{"formula": "FeCoPtNi (11-20)", "sg": "R3m", "case": "thickness t = 6.5 Å", "xc": "MACE-MPA-0 (machine-learned potential)", "surface energy [J/m2]": 2.10}
{"formula": "LaCuIn", "sg": "P-62m", "case": "(10-10) surface, 19.3 Å film", "xc": "HSE06", "remark": "doubtful: it includes the strain energy of another functional's geometry", "surface energy [J/m2]": 1.10}
{"formula": "Rh₂Co₃Ni (11-20)", "sg": "P3m1", "case": "thickness t = 5.1 Å", "xc": "HSE06", "remark": "doubtful: it includes the strain energy of another functional's geometry", "surface energy [J/m2]": 1.90}
{"formula": "Hf₂Ni₂Sn (100)", "sg": "P4₂/mnm", "case": "thickness t = 7.0 Å", "xc": "HISS", "remark": "doubtful: it includes the strain energy of another functional's geometry", "surface energy [J/m2]": 2.12}
{"formula": "YHOSe", "sg": "P21/m", "case": "(100) surface, 5.1 Å film", "xc": "r²SCAN", "surface energy [J/m2]": 0.52}
{"formula": "SrNi₃Ge₂ (10-10)", "sg": "P6₃/mmc", "case": "thickness t = 6.9 Å", "xc": "PBEsol", "surface energy [J/m2]": 1.65}
{"formula": "Fe₂Co₃Pd₃ (11-20)", "sg": "P3m1", "case": "thickness t = 5.3 Å", "xc": "PBEsol", "surface energy [J/m2]": 2.20}
{"formula": "NaPSe₃ (110)", "sg": "C2/m", "case": "thickness t = 12.0 Å", "xc": "SevenNet-l3i5+D3(BJ) (machine-learned potential)", "surface energy [J/m2]": 0.22}